Simulation summary

Ti$_3$NbAl$_2$C$_2$ (P3m1, #156) by DFT-HSE06 → near-Fermi-level density of states (DOS, window half-width ≈ 0.2 eV) 0.229 states/eV per atom
MgHfPtZn (F$\bar{4}$3m, #216), -1.5% biaxial strain in the (001) plane by HSE12s → near-Fermi-level density of states (DOS, window half-width ≈ 0.2 eV) 0.361 states/eV per atom, mean magnitude of the group velocity on the Fermi surface 5.036 10⁵ m/s, E$_{strained}$ − E$_{unstrained}$ 2.874 meV atom⁻¹, mean in-plane normal stress in the tension-positive convention -1.827 GPa